orthorhombic RbSrBr3 [Imma] | r2SCAN+rVV10 | formation energy from the elements: -2.23 eV per atom
orthorhombic FeGaGe [Fddd], (111) surface | DFT (r2SCAN) | γ_surf: 1.08 J/m^2
cubic ZnMo2O4 [Fd-3m] | r2SCAN+DMFT on the frontier bands at 600 K | instantaneous local magnetic moment along one axis from DMFT on the frontier bands: 2.9 μB
orthorhombic MnIr2 [Cmcm], (001) surface | DFT (r2SCAN) | work function φ: 5.25 eV
ZrNF [P21/c] | DFT (r2SCAN) | formation energy from the elements: -2.84 eV per atom
tetragonal Ag2CdGeTe4 [I-4] | DFT (r2SCAN) | density ρ: 5.85 g/cm³ | ΔE vs. competing phases: -5 meV atom⁻¹ | cohesive energy per atom: 2.69 eV per atom
triclinic Ba3Sb2O6 [P-1] | diffusion Monte Carlo on cohesion (with LDA's fixed nodes, against r2SCAN) | DMC correction to E_coh: -0.11 eV per atom
trigonal Mg2ZnP2 [P3m1] | LAK | average volume per atom: 18.5 Å3/atom
rhombohedral Ca3MgO4 [R-3m] | DFT (r2SCAN) | shear elastic modulus: 81 GPa | tensile modulus: 201 GPa
monoclinic Sr2(CN2)Cl2 [C2/m] | derived from diffusion Monte Carlo on cohesion (with LDA's fixed nodes) and from the RPA on formation and cohesion (on r2SCAN's orbitals) | cohesive-energy deficit in the random-phase approximation (RPA): 0.26 eV per atom
cubic Ti8CN7 [Fm-3m] | DFT (r2SCAN) | net magnetization: 0.00 Bohr magnetons per atom
monoclinic MoBrCl3 [C2/m] | r2SCAN+D4 | formation energy from the elements: -1.02 eV per atom
cubic Mg3NiO4 [Pm-3m], double counting: following, bands: r2scan, kelvin: 600 | r2SCAN+DMFT at 600 K with no U on the anions, paramagnetic | PM-state E_gap (DMFT): 3.5 eV | maximum persistent local magnetic moment along one axis in the paramagnetic state (DMFT): 1.82 μB | largest instantaneous local magnetic moment along one axis from DMFT: 1.87 μB
tetragonal BaThSb2 [I41/amd] | the RPA on the volume (on r2SCAN's orbitals) | V0 (RPA): 36.24 Å3/atom
orthorhombic Ho3AlC3 [Pnma] | DFT (r2SCAN) | formation energy from the elements: -0.48 eV per atom
rhombohedral SrNi4O8 [R-3m], (01-15) surface | DFT (r2SCAN) (remark: may be polar) | γ_surf: 0.87 J/m^2